Calculated properties

LiScPtSi [F-43m]
functional: LDA (VWN)
m<sub>h</sub>* (harmonic average over directions): 0.369 m₀

Pb<sub>3</sub>CdSeTe<sub>3</sub> [Amm2]
functional: HISS
remark: without LO-TO splitting
highest-frequency Γ mode without LO–TO splitting: 142 cm^-1